low-density a-InGaZnO4 (ρ = 5.53 g/cm³), In atom (bonded to 6 O; to 5 O without the defect; 2.68 Å from the defect) at interstitial H (charge +1; as a hydroxyl; nearest metals In at 2.6 Å, In at 2.6 Å, In at 2.7 Å, Ga at 2.8 Å and Ga at 2.8 Å) by LAK on r2SCAN geometries (remark: such values missed their lab check, which had only other elements; a learned potential made the glass; includes a lasting rearrangement of the glass) → ¹¹⁵In NQCC (C_Q) -236 MHz